When Y2Co2Al (Immm) is calculated with vdW-DF-cx, the theoretical density is 5.96 g cm⁻³, the energy relative to the most stable decomposition products is -16 meV atom⁻¹ and the DOS at EF is 0.84 per eV per atom.
We ran r2SCAN meta-GGA on GeSiO4 (Cmmm) and found that its theoretical density is 5.35 g cm⁻³, its energy relative to the most stable decomposition products is 95 meV atom⁻¹ and its atomization energy per atom is 5.64 eV/atom.
When NiGeO3 (R-3) is calculated with r2SCAN meta-GGA, the theoretical density is 6.21 g cm⁻³, the energy relative to the most stable decomposition products is 28 meV atom⁻¹ and the atomization energy per atom is 4.98 eV/atom.
When CdHg2Te2Se (Cmc21) is calculated with r²SCAN+rVV10, the theoretical density is 7.20 g cm⁻³, the energy relative to the most stable decomposition products is 36 meV atom⁻¹, the atomization energy per atom is 2.07 eV/atom and the DOS at EF is 0.00 per eV per atom.